Computed values

Calculations on tetragonal urea (CH$_{4}$N$_{2}$O) (under an applied pressure of 1 GPa) with HSE06+D3 yield a relative change in volume ΔV/V$_{0}$ of -4.816 %.

With HSE06+D3, we obtain for Ga$_{5}$Al$_{3}$Te$_{3}$Se$_{5}$ [P3m1, no. 156] (under an applied pressure of 1 GPa) a relative change in volume ΔV/V$_{0}$ of -4.611 %.

Calculations on SbSO [I4/mmm, no. 139] (under an applied pressure of 2 GPa) with r²SCAN yield a relative change in volume ΔV/V$_{0}$ of -2.292 %.

Calculations on Ga$_{7}$P$_{2}$Bi$_{2}$Sb$_{3}$ [R3m, no. 160] (under an applied pressure of 8 GPa) with r²SCAN yield a relative change in volume ΔV/V$_{0}$ of -10.57 %.